Simulation summary

Crystal, Case, Functional, Remark, "log10 γ (reaction probability per gas-phase collision with the surface, no blocking by the layer, 300 °C)"
bond-breaking step HCOOH* → COOH* + hydrogen adatom on rhodium (211) with a preadsorbed CH2CHCH2 density of 2.8 nm⁻², simulation cell of 1.07 nm² in the surface plane, harmonic transition-state theory on optB88-vdW//rev-vdW-DF2, "the same calculation in rev-vdW-DF2 missed its lab check on clean surfaces' barriers; the layer rearranges into a higher form than its reference, and a lower one may exist; any barrier to entering the layer is left out", -0.9
the reaction CH3CH2OH* → CH3CH2O* + H* on Ru(0001) precovered with 2.9 PF3 per nm², 1.02 nm² cell, harmonic transition-state theory on optB88-vdW//rev-vdW-DF2, the same calculation in rev-vdW-DF2 missed its lab check on clean surfaces' barriers; any barrier to entering the layer is left out, -0.3
the reaction CH3CH2I* → CH3CHI* + H* on Mo(110) precovered with 1.7 PhEt per nm², "1.75 nm² cell, PhEt: ethylbenzene", harmonic transition-state theory on RPBE//rev-vdW-DF2, "the barrier may be far too high, as the path may not begin at the reactant's lowest pose; the layer rearranges into a higher form than its reference, and a lower one may exist; the search may have missed a lower arrangement of the layer; the path may rise further; any barrier to entering the layer is left out; only an estimate, as no saddle converged; further bonds break past the saddle", -18.6